According to DFT (PBE), the (11-20) surface of CdZnSeTe in R3m (4.4 Å film) has a CBM depth below vacuum of 3.6 eV. At the HSE06@PBE level, the (100) surface of SnSi3 in Fmm2 (8.1 Å film, hydrogen-capped) shows a CBM depth below vacuum of 3.3 eV. At the DFT (PBEsol) level, the (010) surface of SrF2 in Pnma (7.5 Å film) shows a CBM depth below vacuum of 1.1 eV. At the HSE06@PBE level, a (1 0 0)-oriented In2GaP3 surface in Imm2 (8.0 Å film) shows a CBM depth below vacuum of 3.7 eV.